Q: What does GLLB-SC give for CsSiS3 (#2) (under uniaxial strain of +1.5% in the [100] direction, other dimensions fixed)?
A: The calculated band gap is 4.14 eV.